DFT results

compound & symmetry & case & functional & remark & surface energy [J/m2] \\
\hline
TlCuZrSe3 & Cmcm & (110) surface, 3.7 Å film & HSE06 & - & 0.66 \\
Ti6NO & P-31c & (10-11) surface, 8.0 Å film & PBEsol & - & 2.41 \\
Ta5WMo6 intermetallic & Immm & (001) slab, film thickness 13.5 Å & HSE06 & doubtful: it includes the strain energy of another functional's geometry & 3.08 \\
TiNb4Ge3 & I4/mcm & (101) surface, 11.2 Å film & HSE12s & doubtful: it includes the strain energy of another functional's geometry & 2.02 \\
magnesium copper selenide MgCu2Se2 & R-3m & (11-20) slab, film thickness 15.7 Å & HSE06 & - & 0.47 \\
magnesium zirconium nitride MgZr2N & R3m & (11-20) slab, film thickness 6.5 Å & PBEsol & - & 1.74 \\
La2AsTe & P4/mmm & (110) surface, 9.4 Å film & r2SCAN & - & 0.49 \\
Co3Ni2 & R-3m & (11-20) surface, 4.9 Å film & r2SCAN & - & 2.56 \\
(101)-oriented Ti4SiBi2 surface & I4/mcm & film thickness 11.1 Å & r²SCAN+SOC & doubtful: it includes the strain energy of another functional's geometry & 1.44 \\
ScPtAgZn intermetallic & F-43m & (110) slab, film thickness 4.5 Å & PBEsol & - & 1.23 \\
zinc diarsenide (ZnAs2) & P2_1/c & (001) slab, film thickness 7.8 Å & r²SCAN+rVV10+SOC & doubtful: it includes the strain energy of another functional's geometry & 0.72 \\
BaAu3Bi3 intermetallic & P6_3/m & (0001) slab, film thickness 9.6 Å & r2SCAN & doubtful: it includes the strain energy of another functional's geometry & 0.47 \\